DFT results

Crystal; System; Functional; Remark; Result
monoclinic HfO2(-111) fluorinated to 18.3 F atoms/nm²; "surface Hf atom (bonded to 5 F and 2 O, and to O of the adsorbate; 1.0 Å below the adsorbate-free surface's top heavy atom) beside intact adsorbed SiMe3(OMe), θ = 0.76 nm⁻²"; r2SCAN ΔSCF on r2SCAN+rVV10 geometries; "its lab check passed, but had no case like this; the surface is metastable, as it has a lower form; a bond of the surface opens; less sure for a transition metal in a compound"; initial-state part of the Hf 4f7/2 shift (relative to the substrate's own line) 1.67 eV
hydroxylated α-cristobalite SiO2(101) with 4.9 single silanols per nm²; "reaction O-Ni(iPr-amd)* + H2 → O-NiH* + HiPr-amd (co-reactant's ligand exchange; following O-H* + Ni(iPr-amd)2 → O-Ni(iPr-amd)* + HiPr-amd; the grafted Ni is bonded to one O and one OH of the surface; iPr-amd = N,N'-diisopropylacetamidinato), cell cross-section 1.63 nm² parallel to the surface"; RPBE//r2SCAN+rVV10; "not checked against measurements; the reference surface isn't in its lowest form; the reference surface relaxed to a lower form; the surface has already gained unpaired spins"; adsorption energy before reaction (negative if bound) 0.20 eV